{"formula": "La3Nb8O24", "sg": "Pmm2", "case": "neutral O vacancy", "xc": "r2SCAN", "net magnetic moment of the vacancy supercell relative to the pristine supercell [μB]": 1.23}
{"formula": "SrPd2Zn3", "sg": "P6/mmm", "case": "neutral V_Zn", "xc": "r2SCAN", "net magnetic moment of the vacancy supercell relative to the pristine supercell [μB]": 0.00}
{"formula": "barium tetragermanate", "sg": "C2", "case": "neutral V_O", "xc": "HSE06", "net magnetic moment of the vacancy supercell relative to the pristine supercell [μB]": 0.00}
{"formula": "Tl2Ti2O5", "sg": "C2/m", "case": "neutral O vacancy", "xc": "HSE06", "net magnetic moment of the vacancy supercell relative to the pristine supercell [μB]": 0.00}
{"formula": "aluminum arsenide", "case": "neutral V_Al", "xc": "r2SCAN+rVV10", "net magnetic moment of the vacancy supercell relative to the pristine supercell [μB]": 2.92}
{"formula": "Zr3SnO8", "sg": "P1", "case": "neutral V_O", "xc": "r2SCAN", "net magnetic moment of the vacancy supercell relative to the pristine supercell [μB]": 0.00}
{"formula": "La2GdO3", "sg": "P-3m1", "case": "neutral La vacancy", "xc": "r2SCAN", "net magnetic moment of the vacancy supercell relative to the pristine supercell [μB]": 0.00}
{"formula": "Ba2YFeO5", "sg": "P21/c", "case": "neutral Fe vacancy", "xc": "r2SCAN+U", "net magnetic moment of the vacancy supercell relative to the pristine supercell [μB]": 4}